Computed values

Task: estimate the DFT-r2SCAN result for Ba2RhAg (Amm2).
Answer: volume-normalized absorption cross section of a small nanosphere in water (400–700 nm) 20 μm²/μm³ and volume-normalized absorption cross section of a small nanosphere in water (700–1350 nm) 6.1 μm²/μm³

Q: What does r2SCAN+rVV10 give for CeS2Cl2 (C2/m)?
A: The [101] hole mass is 1.1 mₑ.